Simulation summary

When As-substituted diamond (Fd-3m, As/(As+C) = 1.56%, As content 2.8×10²¹ cm⁻³) (periodic array of neutral dopants, at the undoped r2SCAN lattice, no spin-orbit coupling) is calculated with HSE06 on r²SCAN geometries (remark: this method missed its lab check), the electron Drude effective mass is 0.451 m0 and the unscreened Drude plasma energy is 2.91 eV.